GaAl4P5 (gallium aluminum phosphide) (I-4m2) by DFT (r2SCAN) -> polycrystalline transverse sound velocity 4.434 km s⁻¹, elastic-constant Debye temperature TD 536.4 K
TiCoNi2Ge2 (titanium cobalt nickel germanide) (P4mm), lattice fixed to that of TiPdNi2Ge2 by DFT (r2SCAN) -> polycrystalline transverse sound velocity 2.685 km s⁻¹, elastic-constant Debye temperature TD 372.5 K
Sr2PdLiAs2 (strontium palladium lithium arsenide) (Pmmn) by MACE-MPA-0 (machine-learned potential) -> polycrystalline transverse sound velocity 2.294 km s⁻¹, elastic-constant Debye temperature TD 264.0 K
BaNa2GeSSe3 (P1) by PET-OMAD-S (machine-learned potential) -> polycrystalline transverse sound velocity 2.026 km s⁻¹, elastic-constant Debye temperature TD 227.9 K
Cd2SeTe3Zn2 (Amm2) by Stillinger-Weber (force field) -> polycrystalline transverse sound velocity 2.000 km s⁻¹, elastic-constant Debye temperature TD 215.5 K
lutetium monogermanide (Cmcm) by DFT-PBEsol -> polycrystalline transverse sound velocity 2.424 km s⁻¹, elastic-constant Debye temperature TD 292.7 K
Ag2Br2CdI2 (P1) by GFN1-xTB (tight binding) -> polycrystalline transverse sound velocity 1.007 km s⁻¹, elastic-constant Debye temperature TD 102.6 K
lanthanum vanadium trioxide (Imma) by DFT-PBEsol -> polycrystalline transverse sound velocity 2.529 km s⁻¹, elastic-constant Debye temperature TD 377.3 K; vs experiment: LaVO3 (Pnma): Debye temperature = 235 K